Calculated properties

We ran N12 on HfWSn in I4/mmm (remark: without LO-TO splitting) and found that its highest-frequency Γ mode without LO–TO splitting is 214 cm-1.
We ran HISS on pyrite-type SnO2 in Pa-3 (+2.25% shear strain between [110] and [001]) (remark: without LO-TO splitting) and found that its highest-frequency Γ mode without LO–TO splitting is 705 cm-1. Experiment gives unstrained SnO2 (rutile, P42/mnm) a highest zone-centre phonon of 777 cm⁻¹ (single crystal, B2g mode).